Simulation summary

DFT-LDA run on (110)-oriented B3 zinc(II) oxide surface, 4.9 Å thick layer finished: CBM depth below vacuum = 4.82 eV [measured: ZnO (P63mc): electron affinity 4.2 eV]
AM05 run on (100)-oriented ordered Hf0.5Zr0.5O2 surface in Cmmm, 13.7 Å thick layer finished: CBM depth below vacuum = 3.56 eV
r2SCAN meta-GGA run on (11-20)-oriented Al2GaP3 surface in P3m1, 9.7 Å thick layer finished: CBM depth below vacuum = 4.49 eV
rSCAN run on BN (boron nitride) in F-43m, (110) face, 7.6 Å thick layer finished: CBM depth below vacuum = 3.86 eV [measured: BN (cubic, F-43m): electron affinity -0.3 eV]
DFT (PBEsol) run on keatite (silicon dioxide) in P4_32_12, (001) face, 4.6 Å thick layer finished: CBM depth below vacuum = 4.91 eV [measured: SiO2 (phase not stated): electron affinity 0.9 eV]
DFT-LDA run on GaN (gallium(III) nitride) in R-3m, (11-20) face, 9.4 Å thick layer finished: CBM depth below vacuum = 4.08 eV [measured: GaN (P63mc): electron affinity 4.11 eV (n-type)]
HSE06 hybrid DFT run on (11-20)-oriented Be2CaAs2 surface in P-3m1, 11.4 Å thick layer finished: CBM depth below vacuum = 2.61 eV
DFT-LDA run on ordered MoS1.5Se0.5 in Cm, sheet, 1 ML (remark: doubtful) finished: CBM depth below vacuum = 4.53 eV